{"formula": "N2H4* → 2 NH2* on Cl-precovered Rh(111) (6.0 Cl/nm²)", "case": "simulation cell of 1.01 nm² in the surface plane", "xc": "rev-vdW-DF2", "remark": "not checked against measurements", "reaction energy (each species adsorbed separately) [eV]": -0.59}
{"formula": "NH2 adsorbed on Ni(111)", "xc": "rev-vdW-DF2", "shortest bond from adsorbate N to surface Ni [Å]": 1.92, "N-H bond length within the adsorbate [Å]": 1.02}
{"formula": "baddeleyite-type hafnium oxide", "case": "Re substitutional on Hf (Re_Hf), spin magnetic moments of 0 and 1 μB in charge states -3 and -4, respectively, metastable in charge state -3", "xc": "DD-r²SCAN + one-dimensional multiphonon theory with HSE06 coupling", "remark": "one charge is never the lowest (negative U); a lower electronic state was found; the repulsion is overstated; such values missed their lab check badly, and real capture can be far faster", "direct multiphonon capture cross-section at 300 K (electron capture at charge -3) [cm²]": 2e-22}
{"formula": "gaseous S(NMe2)2", "xc": "PBE0-D3(BJ)", "dipole moment [D]": 2.26, "HOMO energy [eV]": -6.25, "computed HOMO-LUMO gap [eV]": 5.97, "zero-point energy [kJ/mol]": 436.0, "standard entropy at 298 K [J/(mol K)]": 389, "harmonic wavenumber of the strongest infrared band [cm-1]": 3058}
{"formula": "a-Si3N4 with 4.3 NH2/nm² and 4.3 NH/nm²", "case": "C atom (bonded to 2 H and 2 C; one of 2 alike) of intact adsorbed butanal, 0.86 nm⁻² coverage", "xc": "r²SCAN ΔSCF on r²SCAN+rVV10 geometries", "remark": "its lab check passed, but had no case like this; one small patch, and a learned potential made the glass; the surface is metastable, as it has a lower form; at best metastable, as a reacted form is lower", "core-level C 1s binding energy (from the vacuum level of the adsorbate-free surface, calibrated to one measured line) [eV]": 289.54}
{"formula": "indium phosphide", "sg": "P6_3mc", "case": "1/3[-12-10](10-10) slip, slip between atomic layers separated by 2.41 Å", "xc": "PBEsol on r²SCAN geometries", "remark": "not checked against measurements", "unstable stacking fault energy (also relaxed sideways) [mJ/m²]": 882}
{"formula": "loss of one Cl atom from adsorbed SiHCl3 to the Ni/Si-terminated NiSi(111) surface, leaving SiHCl2* and Cl*", "xc": "harmonic transition-state theory on RPBE//rev-vdW-DF2", "remark": "a lower path, on which other bonds change too, may exist; the reactant is unbound in this method, so this means little", "log10 of the forward rate constant in s⁻¹ (200 °C)": 3.2, "log10 of the forward rate constant in s⁻¹ (300 °C)": 4.8, "log10 of the forward rate constant in s⁻¹ (400 °C)": 6.0}
{"formula": "Cu2HfIn", "sg": "Fm-3m", "case": "r2SCAN structure", "xc": "LAK", "ballistic conductance per area (across the (001) plane) [×10¹⁵ S/m²]": 0.553, "ballistic conductance per area (across the (110) plane) [×10¹⁵ S/m²]": 0.588, "ballistic conductance per area (across the (111) plane) [×10¹⁵ S/m²]": 0.630}
{"formula": "gaseous Co(CO)(NO)(N2)", "case": "name: carbonyl(dinitrogen)(nitrosyl)cobalt", "xc": "PBE0-D3(BJ)//ωB97X-D3(BJ)", "remark": "not checked against measurements", "adiabatic ionization energy [eV]": 7.33, "vertical electron affinity [eV]": 1.07}
{"formula": "SiHCH2CHCH2* → CH2CHCH2* + SiH* on Si-terminated CoSi2(111)", "xc": "rev-vdW-DF2", "remark": "not checked against measurements", "reaction energy (each species adsorbed separately) [eV]": -0.05}
{"formula": "pair of neutral Ne and Ti atoms in vacuum", "case": "lowest-energy state found, with respect to the isolated atoms", "xc": "scalar-relativistic ωB97M-V", "remark": "not checked against measurements", "interaction energy (1.5 Å apart) [eV]": 5.431, "interaction energy (1.6 Å apart) [eV]": 3.482, "interaction energy (1.8 Å apart) [eV]": 1.535, "interaction energy (2 Å apart) [eV]": 0.800, "interaction energy (2.2 Å apart) [eV]": 0.498, "interaction energy (2.4 Å apart) [eV]": 0.337}
{"formula": "In-Ga-Zn oxide (amorphous, 10:1:1 metal atomic ratio)", "case": "In atom (bonded to 6 O; 3.91 Å from the defect) at an O vacancy holding one H (charge -1; as H on metal; the missing O was bonded to 4 In; nearest metals In at 1.7 Å, In at 1.9 Å, In at 2.2 Å, In at 3.1 Å and In at 3.7 Å)", "xc": "r2SCAN meta-GGA", "remark": "such values missed their lab check, which had only other elements; a learned potential made the glass; it may ionize in a larger cell; metals trap two of the electrons, and in HSE06 such forms are almost never as stable as charge +1", "quadrupole coupling C_Q of ¹¹⁵In [MHz]": 173, "field-gradient asymmetry η": 0.70}
{"formula": "Co(CO)2 on Co/Si-terminated CoSi(100)", "xc": "r²SCAN+rVV10//rev-vdW-DF2", "remark": "the same calculation in rev-vdW-DF2 missed its lab check; the slab's lower magnetic state isn't used", "formation energy (against Co(s), CH4(g), H2O(g) and H2(g)) [eV]": 2.95}
{"formula": "the gas-phase reaction Co(triaz)2 → Co(triaz) + triaz", "case": "triaz: 1,3-diisopropyltriazenido", "xc": "a collision-limit estimate on PBE0-D3(BJ)", "remark": "not checked against measurements; a ground state's spin is unsure", "log10 of an upper bound on the high-pressure rate constant in s⁻¹ (200 °C)": -20.9, "log10 of an upper bound on the high-pressure rate constant in s⁻¹ (300 °C)": -13.8, "log10 of an upper bound on the high-pressure rate constant in s⁻¹ (400 °C)": -8.7}
{"formula": "gaseous ZnMe(hfac)⁻", "case": "doublet, anion of: (hexafluoroacetylacetonato)(methyl)zinc", "xc": "ωB97X-D3(BJ)", "Zn-C distance (center to ligand) [Å]": 1.973, "Zn-O distance (center to ligand) [Å]": 1.929, "C-Zn-O angle [degrees]": 130, "O-Zn-O angle [degrees]": 100}
{"formula": "In-Ga-Zn oxide (amorphous, 2:2:1 metal atomic ratio)", "case": "O atom (bonded to 1 Ga and 2 Zn at 1.82 to 1.94 Å), no defects, quench #8", "xc": "r2SCAN meta-GGA", "remark": "such values missed their lab check; a learned potential made the glass", "quadrupole coupling C_Q of ¹⁷O [MHz]": 4.65, "field-gradient asymmetry η": 0.30}
{"formula": "amorphous InGaZnO4", "case": "In atom (neighbours O at 2.03, 2.13, 2.17 and 2.22 Å; H at 1.78 Å; nearest metal Zn at 3.02 Å; 1.78 Å from the defect) at an O vacancy holding two H (charge +2; as one H on metal and a hydroxyl; the missing O was bonded to 3 In; nearest metals In at 2.0 Å, In at 2.1 Å, In at 2.3 Å, Zn at 3.1 Å and In at 3.2 Å)", "xc": "r2SCAN meta-GGA", "remark": "not checked against measurements; a learned potential made the glass; without the cell's charged background, about 0.2 eV higher per unit of positive charge; with the core hole its sign may differ", "initial-state In 1s binding-energy shift (relative to its element's mean in the defect-free film) [eV]": 0.15, "initial-state In 1s binding-energy shift (relative to the same atom without the defect) [eV]": 0.30}
{"formula": "an isolated pair of neutral Sc and Sb atoms", "case": "lowest electronic state found, relative to the separate atoms", "xc": "scalar-relativistic MP2", "remark": "not checked against measurements", "interaction energy (0.25 Å apart) [eV]": 10967.7, "interaction energy (0.3 Å apart) [eV]": 7134.3, "interaction energy (0.35 Å apart) [eV]": 4810.3, "interaction energy (0.4 Å apart) [eV]": 3377.3, "interaction energy (0.45 Å apart) [eV]": 2453.5, "interaction energy (0.5 Å apart) [eV]": 1835.0}
{"formula": "Si-N cleavage reaction in the SiN_x wet etch by aqueous HF (model cluster Si(OH)F2-NHSiH3)", "case": "3 additional explicit H₂O, etchant at 1 mol L⁻¹, associative reaction path", "xc": "DLPNO-CCSD(T)/CBS//B3LYP-D4 plus ωB97M-V/SMD solvation", "remark": "this method missed its lab check", "Gibbs energy of the reactant complex relative to the separated reactants (25 °C) [kJ/mol]": 24.9, "Gibbs energy of the first transition state relative to the separated reactants (Si-F forms and 2 H transfers, 25 °C) [kJ/mol]": 44.8, "Gibbs energy of the first intermediate relative to the separated reactants (adduct, 25 °C) [kJ/mol]": 14.5, "Gibbs energy of the second transition state relative to the separated reactants (H transfer, 25 °C) [kJ/mol]": 21.9, "Gibbs energy of the second intermediate relative to the separated reactants (adduct, 25 °C) [kJ/mol]": -17.6, "Gibbs energy of the product complex relative to the separated reactants (25 °C) [kJ/mol]": -42.8}
{"formula": "a single Ir adatom on W(110)", "xc": "r²SCAN+rVV10", "remark": "this method missed its lab check on metal adatoms", "adsorption energy from the free atom (negative if bound) [eV]": -7.855}
{"formula": "bare RuAl(110) surface", "case": "surface Ru atom (bonded to 6 Al and 4 Ru, and to B and Cl of the adsorbate; 0.1 Å above the adsorbate-free surface's top heavy atom; one of 2 alike) beside reacted BCl3 (split into BCl2 (on Ru) and Cl (on Al and Ru)), 1.00 nm⁻² coverage", "xc": "RPBE ΔSCF on r²SCAN+rVV10 geometries", "remark": "its lab check passed, but had no case like this; its calibration, in a metal, may not carry over; other products may be lower", "core-level Ru 3d5/2 binding energy (from the Fermi level, calibrated to one measured line) [eV]": 278.95}
{"formula": "N on O's site in amorphous In-Ga-Zn oxide (In:Ga:Zn = 2:3:1)", "case": "at an O site originally bonded to Ga at 1.86 Å, Zn at 2.05 Å, In at 2.10 Å, In at 2.30 Å, Fermi level at the conduction band minimum, against ½N2 and ½O2", "xc": "r2SCAN meta-GGA", "remark": "a learned potential made the glass; not checked against measurements, and a related check on crystals missed; one site in one model", "formation energy (charge +1) [eV]": 5.15, "formation energy (charge -1) [eV]": 3.92}
{"formula": "gas-phase dissociation Si(NMe2)(OH)⁺ → Si(OH) + NMe2⁺", "xc": "ωB97M-V//ωB97X-D3(BJ)", "remark": "not checked against measurements; a ground state's spin is unsure; the ion is taken intact, though it has a lower isomer", "dissociation energy at 0 K [eV]": 4.55}
{"formula": "gallium nitride", "case": "Zr interstitial migration, path: the lowest for long-range travel within one plane, charge +2", "xc": "HSE06 hybrid DFT", "remark": "a rival form or path lies close; not checked against measurements", "migration volume (positive if pressure raises the barrier) [Å³]": -0.4, "slope of the migration barrier with tensile biaxial strain in the (001) plane [meV/%]": 89, "slope of the migration barrier with tensile strain under uniaxial stress along [100] (minimum over orientations) [meV/%]": 13, "slope of the migration barrier with tensile strain under uniaxial stress along [100] (maximum over orientations) [meV/%]": 64}